Calculated properties

PBEsol ΔSCF on r2SCAN+rVV10 geometries run on silanol-terminated SiO2 (α-cristobalite, (101) face) with 4.9 single ≡Si–OH sites per nm², Hf atom (in a molecule with no bond to the surface; bonded to O and 11 C) of intact adsorbed Hf(MeCp)2Me(OMe), adsorbate coverage of 0.61 per nm² (remark: not checked against measurements; less sure for a transition metal in a compound) finished: core-level Hf 4f7/2 binding-energy shift (relative to Hf bonded to O and 11 C in gaseous Hf(MeCp)2Me(OMe)) = 0.31 eV
r2SCAN ΔSCF on r2SCAN+rVV10 geometries run on pristine monoclinic HfO2(001), surface Hf atom (bonded to 6 O, and to O of the adsorbate; 1.1 Å below the adsorbate-free surface's top heavy atom) beside intact adsorbed acetylacetone (enol), adsorbate coverage of 0.95 per nm² (remark: its lab check passed, but had no case like this; the surface is metastable, as it has a lower form; at best metastable, as a reacted form is lower; a bond of the surface opens; less sure for a transition metal in a compound) finished: hafnium 4f7/2 core-electron binding energy shift (ΔCEBE) from the same level in the substrate = 0.14 eV, initial-state component of the Hf 4f7/2 binding energy shift with respect to the substrate line = 0.03 eV, Hf 4f7/2 final-state shift vs. the substrate line = 0.11 eV
r2SCAN ΔSCF on r2SCAN+rVV10 geometries run on hydroxylated α-Al2O3(0001), with 15.3 bridging OH per nm², Hf atom (in Br3Hf; bonded to 3 Br, and to 3 O of the surface) of the adsorbed product of the step O-H* + HfBr4 → O-HfBr3* + HBr, coverage 0.73 per nm² (remark: not checked against measurements; the product may have lower forms; less sure for a transition metal in a compound) finished: ΔEB(Hf 4f7/2) relative to Hf bound to 4 Br in HfBr4(g) = -2.85 eV, initial-state component of the Hf 4f7/2 binding energy shift with respect to Hf coordinated by 4 Br atoms in gaseous HfBr4 = -2.15 eV, screening contribution to the Hf 4f7/2 binding energy shift with respect to Hf bound to 4 Br atoms in gaseous HfBr4 = -0.70 eV
PBEsol ΔSCF on r2SCAN+rVV10 geometries run on clean (100) surface of silicon with p(2×2) ordering of buckled dimers, Hf atom (bonded to 4 I, and to 2 Si of the surface) of intact adsorbed HfI4, adsorbate coverage of 0.85 per nm² (remark: not checked against measurements; less sure, as electrons probably drifted into a level that the hole pulls down; less sure for a transition metal in a compound) finished: ΔEB(Hf 4f7/2) relative to Hf bound to 4 I in HfI4(g) = -2.28 eV
r2SCAN ΔSCF on r2SCAN+rVV10 geometries run on hydroxyl-terminated hexagonal La2O3(0001) with a surface OH density of 10.0 nm⁻², Hf atom (in Cl3Hf; bonded to 3 Cl, and to 3 O of the surface) of the adsorbed product of the step O-H* + HfCl4 → O-HfCl3* + HCl, adsorbate coverage of 0.83 per nm² (remark: not checked against measurements; one of several forms of this termination; the surface is metastable, as it has a lower form; the product may have lower forms; a little less sure, as it converged slowly; less sure for a transition metal in a compound) finished: ΔEB(Hf 4f7/2) relative to Hf bound to 4 Cl in HfCl4(g) = -4.03 eV, screening contribution to the Hf 4f7/2 binding energy shift with respect to Hf bound to 4 Cl atoms in gaseous HfCl4 = -1.12 eV
RPBE ΔSCF on r2SCAN+rVV10 geometries run on adsorbate-free Ru(0001), Hf atom (in C10H10ClHf; bonded to 10 C and Cl, and to 3 Ru of the surface) of reacted HfCp2Cl2 (split into C10H10ClHf (on Ru) and Cl (on Ru)), adsorbate coverage of 0.99 per nm² (remark: not checked against measurements; other products may be lower; less sure for a transition metal in a compound) finished: core-level Hf 4f7/2 binding-energy shift (relative to Hf bonded to 2 Cl and 10 C in gaseous HfCp2Cl2, after adding the adsorbate-free surface's work function) = -1.52 eV
RPBE ΔSCF on r2SCAN+rVV10 geometries run on Mo(110) surface with a 1/2 ML (2×1) oxygen overlayer in threefold sites, Hf atom (bonded to 4 F, and to 2 O of the surface) of intact adsorbed HfF4, adsorbate coverage of 0.89 per nm² (remark: not checked against measurements; less sure for a transition metal in a compound) finished: Hf 4f7/2 chemical shift from hafnium bonded to 4 F in the free HfF4 molecule, vacuum-referenced by adding the adsorbate-free surface's work function = -3.03 eV
PBEsol ΔSCF on r2SCAN+rVV10 geometries run on TiN(111) with a complete O monolayer at the would-be N positions and 1/3 ML of H bound to O, Hf atom (bonded to 4 I, and to O of the surface) of intact adsorbed HfI4, adsorbate coverage of 1.08 per nm² (remark: not checked against measurements; an idealized termination; less sure for a transition metal in a compound) finished: Hf 4f7/2 chemical shift from hafnium bonded to 4 I in the free HfI4 molecule, vacuum-referenced by adding the adsorbate-free surface's work function = -3.06 eV
r2SCAN ΔSCF on r2SCAN+rVV10 geometries run on hydroxylated anatase TiO2(001), with 4.7 terminal OH per nm², Hf atom (in C8H25HfN4; bonded to 4 N, and to 2 O of the surface) of reacted Hf(NMe2)4 (turned into C8H25HfN4 (with H from the slab, on O and Ti)), coverage 0.78 per nm² (remark: not checked against measurements; the real surface's full reconstruction is left out; other products may be lower; less sure for a transition metal in a compound) finished: ΔEb(Hf 4f7/2) with respect to Hf with 4 N nearest neighbors in gaseous Hf[N(CH3)2]4 = 1.21 eV, initial-state part of the Hf 4f7/2 shift (relative to Hf bonded to 4 N in gaseous Hf(NMe2)4) = 2.27 eV, final-state (screening) part of the Hf 4f7/2 shift (relative to Hf bonded to 4 N in gaseous Hf(NMe2)4) = -1.06 eV